Computed values

Calculations on the reaction NH3* → NH2* + H* on Ir(111) precovered with 13.6 F per nm² (1.03 nm² cell) with harmonic transition-state theory on rev-vdW-DF2 (remark: this method missed its lab check on clean surfaces' barriers; any barrier to entering the layer is left out) yield a log10 of the reactive uptake coefficient at 300 °C, excluding site blocking by the layer of 0.0.
With harmonic transition-state theory on r²SCAN+rVV10//rev-vdW-DF2, we obtain for the reaction Ru(EtCp)(dmpd)* → Ru(CH3C(CH)CHC(CH2)CH3)(EtCp)* + H* on Ru(0001) precovered with 1.3 dmpd per nm² (1.59 nm² cell, dmpd: 2,4-dimethylpentadienyl) (remark: the same calculation in rev-vdW-DF2 missed its lab check on clean surfaces' barriers; any barrier to entering the layer is left out; may be too fast, as any rise to the separated fragments isn't counted) a log10 of the reactive uptake coefficient at 300 °C, excluding site blocking by the layer of 0.0.
Calculations on *BH3 → *BH2 + *H on Rh(111) predosed with boron to 23.8 atoms nm⁻² (1.01 nm² of surface per periodic cell) with harmonic transition-state theory on rev-vdW-DF2 (remark: this method missed its lab check on clean surfaces' barriers; the layer has a lower arrangement that the search missed; the surface itself rearranges; counts from the reactant's rearranged layer; the top may be too high, as its layer is in a higher form than the reactant's) yield a common logarithm of the reaction probability per molecule striking the surface from the gas at 300 °C of 0.0.
With harmonic transition-state theory on rev-vdW-DF2, we obtain for the reaction Mo(CH2CHCH2)Cp(CO)2* → Mo(CH2CHCH)Cp(CO)2* + H* on Mo(110) precovered with 4.6 H per nm² (1.75 nm² of surface per periodic cell) (remark: this method missed its lab check on clean surfaces' barriers; may be too fast, as any rise to the separated fragments isn't counted) a log10 of the reactive uptake coefficient at 300 °C, excluding site blocking by the layer of 0.0.
With harmonic transition-state theory on RPBE//rev-vdW-DF2, we obtain for the dissociation of adsorbed C2H2 into adsorbed CHC and H on the Si/Ti-terminated Ti5Si3(0001) surface (remark: the program warned about an electronic state; the barrier may be too low, as DFT didn't follow the whole path) a common logarithm of the reaction probability per molecule striking the surface from the gas at 300 °C of 0.0.
Calculations on the reaction Si2H6* → 2 SiH3* on Si-terminated tetragonal MoSi2(112) precovered with 7.3 O per nm² (1.24 nm² of surface per periodic cell) with harmonic transition-state theory on optB88-vdW//rev-vdW-DF2 (remark: the same calculation in rev-vdW-DF2 missed its lab check on clean surfaces' barriers; the layer has a lower arrangement that the search missed; the surface itself rearranges; counts from the reactant's rearranged layer; may include a further rebuilding of the surface; any barrier to entering the layer is left out; DFT didn't follow the whole path) yield a log10 of the reactive uptake coefficient at 300 °C, excluding site blocking by the layer of -3.5.
Calculations on the reaction Cu(P(CH3)3)(acac)* → Cu(acac)* + P(CH3)3* on Al-terminated θ-CuAl2(001) (acac: acetylacetonate) with harmonic transition-state theory on RPBE//rev-vdW-DF2 (remark: the barrier may be far too high, as the path may not begin at the reactant's lowest pose) yield a common logarithm of the reaction probability per molecule striking the surface from the gas at 300 °C of -0.1.
Calculations on the reaction Ti(CH3CH(CH3)O)4* → Ti(CH3CH(CH3)O)3* + CH3CH(CH3)O* on Si-terminated C54-TiSi2(111) precovered with 17.6 Ti per nm² (1.82 nm² of surface per periodic cell) with harmonic transition-state theory on optB88-vdW//rev-vdW-DF2 (remark: the same calculation in rev-vdW-DF2 missed its lab check on clean surfaces' barriers; only an estimate, as no saddle converged; may be too fast, as any rise to the separated fragments isn't counted) yield a common logarithm of the reaction probability per molecule striking the surface from the gas at 300 °C of 0.0.
With harmonic transition-state theory on r²SCAN+rVV10//rev-vdW-DF2, we obtain for the reaction Ni(CO)4* → Ni(CO)3* + CO* on Al/Ni-terminated NiAl(110) precovered with 3.2 CH3 per nm² (0.94 nm² of surface per periodic cell) (remark: the same calculation in rev-vdW-DF2 missed its lab check on clean surfaces' barriers; may be too fast, as any rise to the separated fragments isn't counted) a log10 of the reactive uptake coefficient at 300 °C, excluding site blocking by the layer of 0.0.